Task: estimate the PBEsol+DMFT result for LaMnSbO$_6$ (P312, trigonal).
Answer: largest lasting moment of a d shell in the paramagnet 2.970 μB and largest instantaneous moment of a d shell 3.168 μB

Task: estimate the PBEsol+DMFT result for the (10-10) surface of Fe5Sn (P-3m1) (10.6 Å film).
Answer: largest lasting moment of a d shell in the paramagnet 2.529 μB and largest instantaneous moment of a d shell 2.743 μB

Q: What does PBEsol+DMFT give for the Fe-Cu-Al-In compound FeCu$_2$Al$_2$In$_2$ (F222, orthorhombic)?
A: The largest lasting moment of a d shell in the paramagnet is 1.267 μB, the largest instantaneous moment of a d shell is 1.966 μB and the mass enhancement of the quasiparticles is 2.629.

Task: estimate the PBEsol+DMFT result for MoGeSi (P4/nmm, tetragonal).
Answer: largest lasting moment of a d shell in the paramagnet 0.052 μB, largest instantaneous moment of a d shell 1.700 μB and mass enhancement of the quasiparticles 1.075

Q: What does PBEsol+DMFT give for a tungsten dopant on a platinum site in L10 NiPt (site fraction 1/16)?
A: The largest lasting moment of a d shell in the paramagnet is 0.300 μB and the largest instantaneous moment of a d shell is 1.064 μB.

Task: estimate the PBEsol+DMFT result for a neutral iron-site vacancy in Sr$_3$FeN$_3$ (strontium iron nitride) (P6$_3$/m, hexagonal) (supercell size: 28 atoms).
Answer: largest lasting moment of a d shell in the paramagnet 1.995 μB and largest instantaneous moment of a d shell 2.419 μB

Q: What does PBEsol+DMFT give for the (100) surface of CoMnS3 (P21/m) (11.3 Å film)?
A: The largest lasting moment of a d shell in the paramagnet is 3.007 μB and the largest instantaneous moment of a d shell is 3.290 μB.

Q: What does PBEsol+DMFT give for Ni$_4$ZnO$_5$ (nickel zinc oxide) (C2/m, monoclinic) (remark: not the ground state)?
A: The largest lasting moment of a d shell in the paramagnet is 1.882 μB and the largest instantaneous moment of a d shell is 1.911 μB.

Q: What does PBEsol+DMFT give for the Ta-Rh compound Ta$_8$Rh (I4/mmm, tetragonal)?
A: The largest lasting moment of a d shell in the paramagnet is 0.000 μB, the largest instantaneous moment of a d shell is 1.264 μB and the mass enhancement of the quasiparticles is 1.006.

Task: estimate the PBEsol+DMFT result for a (100)-oriented surface of Ta-Ir-Ni-Zn compound TaIrNiZn (I$\bar{4}$m2, tetragonal) (3.9 Å thin film).
Answer: largest lasting moment of a d shell in the paramagnet 0.085 μB, largest instantaneous moment of a d shell 0.991 μB and mass enhancement of the quasiparticles 1.203

Q: What does PBEsol+DMFT give for a fluorine dopant on an oxygen site (site 1 of 4) in MgHfTi$_2$O$_7$ (magnesium hafnium titanium oxide) (C2, monoclinic) (site fraction 1/21)?
A: The largest lasting moment of a d shell in the paramagnet is 0.902 μB and the largest instantaneous moment of a d shell is 1.355 μB.

Q: What does PBEsol+DMFT give for a (100)-oriented surface of Zr-Ru compound Zr$_5$Ru (C2/m, monoclinic) (5.1 Å thin film)?
A: The largest lasting moment of a d shell in the paramagnet is 0.094 μB, the largest instantaneous moment of a d shell is 1.508 μB and the mass enhancement of the quasiparticles is 1.013.